Simulation summary

HSE06 gives full-Heusler Sr2AuBi a calculated electronic band gap of 0.65 eV.

optB88-vdW+U gives VInAsF6 in No. 143 a magnetic moment of 0.33 μB/atom.

AM05 gives Hf4InGa in C2/m a density of states within about 0.2 eV of the Fermi energy of 0.616 states/eV per atom.

mTASK gives tetragonal SrHfO3 in No. 140 ((100) biaxial strain, ε∥ = +4.5%, ε⊥ = 0) a calculated electronic band gap of 5.29 eV. In experiments on unstrained SrHfO3 (cubic perovskite, Pm-3m), the band gap is 6.1 eV.

LDA gives Nb2Mo2CN2 in No. 44 a density of states within about 0.2 eV of the Fermi energy of 0.429 states/eV per atom.

TM gives W2O2IBr3 in No. 1 a density of states within about 0.2 eV of the Fermi energy of 0.276 states/eV per atom.

PET-OMat-S (machine-learned potential) predicts that NaLaHfO4 in No. 129 (remark: without LO-TO splitting) has a maximum zone-center phonon frequency (no LO-TO splitting) of 759 cm-1.

Stillinger-Weber (force field) predicts that Hg2CdSTe2 in No. 8 has a mean atomic volume of 30.6 Å³ per atom.

PET-OMAD-S (machine-learned potential) gives TaTiGe2Si2 in No. 5 a mean atomic volume of 14.8 Å³ per atom.

PET-OMat-S (machine-learned potential) predicts that Ga2AlBP4 in No. 160 ((11-20) plane strained biaxially by -2.25%) has a mean atomic volume of 17.9 Å³ per atom.

r2SCAN+rVV10 predicts that Lu3AgO6 in No. 2 has a mean atomic volume of 12.6 Å³ per atom.

r²SCAN gives SrCa5Ge2O2 in I4/mmm a maximum zone-centre phonon frequency ω_max of the modelled cell of 409.8 cm-1.

Stillinger-Weber (force field) gives HgZn4SSe4 in No. 160 ((10-10) plane strained biaxially by -0.5%) a strain energy of 0.386 meV atom⁻¹ and a mean in-plane stress σ∥ (positive = tensile) of -0.537 GPa.

HSEsol gives TaIrPtZn in I-4m2 a density of states within about 0.4 eV of the Fermi energy of 0.129 states/eV per atom.

r²SCAN gives MgZrNi2 in No. 225 a mean atomic volume of 15.0 Å³ per atom.

r2SCAN+D3(BJ) gives Cs2HgTe2 in No. 139 a mean atomic volume of 55.6 Å³ per atom.